Calculated properties

ordered In0.5Al0.5Sb (F-43m) | DFT (PBE) | calculated electronic band gap 0.5 eV
ordered Sn0.5Si4.5C (Cm), -1% [010] uniaxial strain | DFT (PBEsol) | unit-cell parameter a 12.24 Å | unit-cell parameter b 3.553 Å | lattice parameter c 10.38 Å | crystallographic density Dx 3.203 g/cc | average nearest-neighbor distance 2.083 Å | smallest first-neighbour distance of carbon 1.911 Å